{"formula": "Zn12Cd11MgS18Se6", "sg": "Cm", "xc": "HSE06", "theoretical largest spacing between adjacent energy levels near the Fermi level [eV]": 1.583, "theoretical E_LUMO − E_HOMO [eV]": 1.583}
{"formula": "hafnium tungsten titanium oxide (Hf2WTiO8)", "sg": "Imm2", "case": "(100) surface plane, 10.0 Å slab", "xc": "r2SCAN", "remark": "doubtful", "spin polarization near EF [%]": 100, "largest atomic spin magnetic moment [μ_B]": 0.886}